First-principles data

r2SCAN+rVV10 gives the reaction Si-O + HCl → Si-Cl + H-O of one molecule with one Si-O bond in glassy Hf₂Si₂O₅N₂ (at one 1.61 Å bond picked for a low transition state, with the attacked Si bonded to 3 O and 1 N, and the leaving O to 2 Si at an angle of 176° to the bond, before the molecule comes) (remark: a learned potential made the glass) a QTAIM charge of the attacked Si center of 3.22 e and a QTAIM charge of the leaving O atom of -1.64 e.

r2SCAN+rVV10 predicts that the reaction Si-H + H2 → Si-H + H2 of one molecule with one Si-H bond in amorphous SiCN:H with a hydrogen content of 21 at.% (simulation cell Si₄₆N₃₂C₂₆H₂₈) (at one 1.47 Å bond picked for a low transition state, with the attacked Si bonded to 1 H, 2 N and 1 C, and the leaving H to 1 Si, in the product) (remark: the glass is a bond-switching model) has a QTAIM charge of the attacked Si center of 2.86 e and a Bader charge of the molecule's attacking hydrogen of -0.67 e.

r2SCAN+rVV10 predicts that the reaction Si-N + HCl → Si-Cl + H-N of one molecule with one Si-N bond in Si-rich a-SiN:H with 13 at.% H (Si₅₂N₅₆H₁₆ model) (TS, typical Si–N bond of 1.75 Å, attacked Si: 1 H, 3 N, leaving N: 3 Si at 108°, 133° to the bond) (remark: the glass is a bond-switching model; the highest of 2 saddles) has a QTAIM charge of the attacked Si center of 2.97 e, a QTAIM charge of the leaving N atom of -2.10 e, a Bader charge of the chlorine from the molecule of -0.59 e and a Bader charge on the transferred H atom of 0.41 e.

r2SCAN+rVV10 predicts that the reaction Si-O + NH3 → Si-NH2 + H-O of one molecule with one Si-O bond in amorphous SiOₓ with x = 1.5 (modelled as Si44O66) (at one 1.63 Å bond picked as typical, with the attacked Si bonded to 4 O, and the leaving O to 2 Si at an angle of 156° to the bond, before the molecule comes) (remark: the glass is a bond-switching model) has a QTAIM charge of the attacked Si center of 3.27 e and a QTAIM charge of the leaving O atom of -1.64 e.

r2SCAN+rVV10 predicts that the reaction Si-N + CH3OH → Si-OCH3 + H-N of one molecule with one Si-N bond in amorphous SiBCN network in which 8% of the atoms are hydrogen (simulation cell Si₂₈B₂₄N₅₄C₈H₁₀) (at one 1.77 Å bond picked for a low transition state, with the attacked Si bonded to 3 N and 1 C, and the leaving N to 1 H, 1 B and 1 Si at angles of 108° and 146° to the bond, in the product) (remark: the glass is a bond-switching model; other bonds change too) has a QTAIM charge of the attacked Si center of 3.03 e, a QTAIM charge of the leaving N atom of -1.66 e, a Bader charge of the oxygen from the molecule of -1.41 e and a Bader charge on the transferred H atom of 0.47 e.

r2SCAN+rVV10 predicts that the reaction Si-N + HCl → Si-Cl + H-N of one molecule with one Si-N bond in glassy Si₄O₅N₂ (pre-reaction complex at a typical Si–N bond (1.71 Å), Si coordinated by 1 O and 3 N, leaving N coordinated by 3 Si, angles to the bond 113° and 119°) (remark: a learned potential made the glass) has a QTAIM charge of the attacked Si center of 3.13 e, a QTAIM charge of the leaving N atom of -2.32 e, a Bader charge of the chlorine from the molecule of -0.45 e and a Bader charge on the transferred H atom of 0.42 e.

r2SCAN+rVV10 predicts that the reaction Si-CH3 + H2S → Si-SH + CH4 of one molecule with one Si-CH3 bond in porous carbon-doped oxide (SiCOH) with a methyl-to-silicon ratio of 2:3 (Si₂₇C₁₈O₄₅H₅₄ supercell) (at one 1.84 Å bond picked as typical, with the attacked Si bonded to O at 1.62, O at 1.62, O at 1.64 and C at 1.84 Å, and the leaving C to H at 1.09, H at 1.09, H at 1.10 and Si at 1.84 Å at angles of 111°, 111° and 111° to the bond, in the product) (remark: the glass is a bond-switching model) has a QTAIM charge of the attacked Si center of 3.13 e and a Bader charge of the sulfur from the molecule of -0.69 e.

r2SCAN+rVV10 gives the reaction Si-OH + HBr → Si-Br + H2O of one molecule with one Si-OH bond in amorphous SiO2 with one OH group to six Si (modelled as Si36O75H6) (at one 1.61 Å bond picked as typical, with the attacked Si bonded to 4 O, and the leaving O to 1 H and 1 Si at an angle of 125° to the bond, before the molecule comes) (remark: the glass is a bond-switching model) a QTAIM charge of the attacked Si center of 3.26 e and a QTAIM charge of the leaving O atom of -1.48 e.

r2SCAN+rVV10 gives the reaction Si-O + HF → Si-F + H-O of one molecule with one Si-O bond in amorphous Na2Si2O5 (at one 1.67 Å bond picked as typical, with the attacked Si bonded to 4 O, and the leaving O to 2 Si at an angle of 128° to the bond, with the molecule beside it, before it reacts) (remark: a learned potential made the glass; other bonds change too) a QTAIM charge of the attacked Si center of 3.22 e, a QTAIM charge of the leaving O atom of -1.61 e, a Bader charge of the fluorine from the molecule of -0.82 e and a Bader charge on the transferred H atom of 0.72 e.

r2SCAN+rVV10 gives the reaction Si-Si + HBr → Si-Br + H-Si of one molecule with one Si-Si bond in hydrogenated amorphous SiC with 42 atomic percent hydrogen (simulated as Si₄₀C₄₄H₆₀) (at one 2.39 Å bond picked for a low transition state, for a low product and as typical, with the attacked Si bonded to 2 C and 2 Si, and the leaving Si to 1 H, 2 C and 1 Si at angles of 98°, 116° and 116° to the bond, in the product) (remark: the glass is a bond-switching model) a QTAIM charge of the attacked Si center of 1.82 e, a QTAIM charge of the leaving Si atom of 2.72 e, a Bader charge of the bromine from the molecule of -0.68 e and a Bader charge on the transferred H atom of -0.68 e.

r2SCAN+rVV10 gives the reaction Si-O + CH3OH → Si-OCH3 + H-O of one molecule with one Si-O bond in glassy HfSiO₄ (prior to the molecule's approach, one 1.66 Å Si–O bond taken as typical, attacked Si bonded to 4 O, leaving O to 1 Si and 2 Hf angled at 100°, 101° from the bond) (remark: a learned potential made the glass) a QTAIM charge of the attacked Si center of 3.21 e and a QTAIM charge of the leaving O atom of -1.45 e.

r2SCAN+rVV10 predicts that the reaction Si-O + CH3OH → Si-OCH3 + H-O of one molecule with one Si-O bond in amorphous SiOCN network in which 11% of the atoms are hydrogen (simulation cell Si₄₀O₄₀N₁₈C₁₀H₁₄) (in the product formed at one typical bond 1.64 Å long, which had 2 O and 2 C around the attacked silicon and 2 Si around the outgoing oxygen at 120° to the bond) (remark: the glass is a bond-switching model; other bonds change too; the attacked bond doesn't fully break) has a QTAIM charge of the attacked Si center of 2.99 e, a QTAIM charge of the leaving O atom of -1.54 e, a Bader charge of the oxygen from the molecule of -1.44 e and a Bader charge on the transferred H atom of 0.66 e.